First-principles data

crystal  functional  remark  result
Sn adatom on Ag(100)  transition-state theory on r²SCAN+rVV10  this method missed its lab check on barriers; the prefactor is assumed, and may be tenfold off  Γex per path for adatom exchange with a surface atom at 25 °C 320 s⁻¹; Γex per path for adatom exchange with a surface atom at 100 °C 31000 s⁻¹; Γex per path for adatom exchange with a surface atom at 250 °C 5.6e+06 s⁻¹; Γex per path for adatom exchange with a surface atom at 400 °C 9.9e+07 s⁻¹
a single W adatom on Al(111) under 1.5% of biaxial tension  transition-state theory on r²SCAN+rVV10  not checked against measurements; the prefactor is assumed, and may be tenfold off; only a scale, as the barrier is under 3 kT  Γex per path for adatom exchange with a surface atom at 250 °C 6.5e+11 s⁻¹; Γex per path for adatom exchange with a surface atom at 400 °C 1.6e+12 s⁻¹